Formula; Space group; Case; Method; Remark; Result
In₆P₅As; No. 25; neutral missing phosphorus atom (v_P) (site 1 of 3), 24-atom cell; DD-RSH-CAM; doubtful; "net μ_spin per cell 0.500 μB; highest spin magnetic moment among all atomic sites 0.081 μB"
Ag₂Ba₂Se₃; No. 2; silver-site nickel (Ni_Ag) (site 2 of 2), 1 in 8; PBEsol; -; "net μ_spin per cell 1 μB; highest spin magnetic moment among all atomic sites 0.752 μB"
fluorite-type platinum dialuminide; No. 225; platinum-site iron (Fe_Pt), 1 in 16; r2SCAN+rVV10; doubtful; net μ_spin per cell 2.279 μB
double perovskite WCdBa₂O₆; -; cadmium-site lithium (Li_Cd), 1 in 4; r2SCAN+D3(BJ); doubtful; net μ_spin per cell 1 μB
Na2ZnSn2S6; Fdd2; Hg substituting for Na, 1 in 8; PBEsol; doubtful: the moment doesn't fit the electron count, so bands are partly filled on this k-mesh; "net μ_spin per cell 0.875 μB; highest spin magnetic moment among all atomic sites 0.223 μB"
dinickel orthosilicate (Ni₂SiO₄); No. 227; oxygen-site carbon (C_O), 3.12% C; HLE17; -; "net μ_spin per cell 30 μB; highest spin magnetic moment among all atomic sites 1.601 μB"
SrCaSiO4; P21/m; Al substituting for Si, 1 in 4; PBEsol; -; "net μ_spin per cell 1 μB; highest spin magnetic moment among all atomic sites 0.435 μB"
Nb₂Si₂₅C₂₇; No. 160; far pair; PBEsol; doubtful: the moment doesn't fit the electron count, so bands are partly filled on this k-mesh; "net μ_spin per cell 0.518 μB; highest spin magnetic moment among all atomic sites 0.110 μB"
copper zinc tin selenide (Cu₂ZnSnSe₄); No. 121; copper-site rhodium (Rh_Cu), 25% Rh; MN15-L; -; "net μ_spin per cell 2.042 μB; highest spin magnetic moment among all atomic sites 1.325 μB"
Ca2AgZn2P3; P63/mmc; neutral Ag vacancy, 48-atom cell; PBEsol; doubtful; "net μ_spin per cell 0.242 μB; highest spin magnetic moment among all atomic sites 0.035 μB"
caesium nickel fluoride (CsNiF₃); No. 160; nickel-site antimony (Sb_Ni) (site 1 of 2), 1 in 6; mBEEF; doubtful: the moment doesn't fit the electron count, so bands are partly filled on this k-mesh; "net μ_spin per cell 1.998 μB; highest spin magnetic moment among all atomic sites 1.737 μB"
CrVMg₆O₈; No. 123; neutral missing magnesium atom (Va_Mg) (site 1 of 3), 32-atom cell; HSE12s; -; "net μ_spin per cell 0.222 μB; highest spin magnetic moment among all atomic sites 2.741 μB"
pyrite-type SiN₂; -; nitrogen-site beryllium (Be_N), 1 in 32; r²SCAN; -; "net μ_spin per cell 1 μB; highest spin magnetic moment among all atomic sites 0.084 μB"
ZnHgBeS₃; No. 44; sulfur-site arsenic (As_S) (next to 2 Be), 1 in 15; r²SCAN; -; "net μ_spin per cell 1 μB; highest spin magnetic moment among all atomic sites 0.217 μB"
NiScNO; No. 47; neutral missing scandium atom (v_Sc), 32-atom cell; r2SCAN+rVV10; doubtful; "net μ_spin per cell 0.003 μB; highest spin magnetic moment among all atomic sites 1.517 μB"
InSc₅Y₂N₈; No. 160; neutral missing scandium atom (v_Sc) (site 2 of 5), 48-atom cell; PBEsol; doubtful: the moment doesn't fit the electron count, so bands are partly filled on this k-mesh; "net μ_spin per cell 1.625 μB; highest spin magnetic moment among all atomic sites 0.254 μB"
AgGaO2; Pna21; Cd substituting for Ga, 1 in 8; BEEF-vdW; doubtful; "net μ_spin per cell 0.004 μB; highest spin magnetic moment among all atomic sites 0.003 μB"
Co₇Fe₅; No. 156; cobalt-site manganese (Mn_Co) (site 7 of 7), 14.3% Mn; HSE06; -; "net μ_spin per cell 29.89 μB; highest spin magnetic moment among all atomic sites 3.859 μB"
Al₅GaP₃Sb₃; No. 25; neutral missing aluminum atom (v_Al) (next to 4 P), 24-atom cell; r²SCAN; doubtful: the moment doesn't fit the electron count, so bands are partly filled on this k-mesh; "net μ_spin per cell 1.924 μB; highest spin magnetic moment among all atomic sites 0.332 μB"
TlPS3; Immm; neutral S-on-P antisite, 40-atom cell; PBEsol; -; "net μ_spin per cell 1 μB; highest spin magnetic moment among all atomic sites 0.164 μB"
alpha-quartz germanium(IV) oxide; No. 152; germanium-site lithium (Li_Ge), 1 in 9; PBEsol; -; "net μ_spin per cell 3 μB; highest spin magnetic moment among all atomic sites 0.698 μB"
CsReF6; R-3; O substituting for F, 1 in 18; PBEsol; -; "net μ_spin per cell 5 μB; highest spin magnetic moment among all atomic sites 1.073 μB"
ordered Ga₀.₄Al₀.₆P; No. 8; phosphorus-site oxygen (O_P) (site 5 of 5), 1 in 15; LAK; -; "net μ_spin per cell 1 μB; highest spin magnetic moment among all atomic sites 0.234 μB"
beta-dialuminium titanium pentaoxide; -; aluminum-site tin (Sn_Al), 1 in 12; PBEsol; doubtful; "net μ_spin per cell 0.060 μB; highest spin magnetic moment among all atomic sites 0.153 μB"